## hexagonal strontium monoxide (SrO) (P6_3/mmc, #194)
r²SCAN+rVV10 results
theoretical density: 5.10 g/cm³
E_coh: 5.39 eV atom⁻¹
expt.: SrO (Fm-3m): density = 4.9 g/cm³, cohesive energy = 239.8 kcal/mol (atomization energy per formula unit)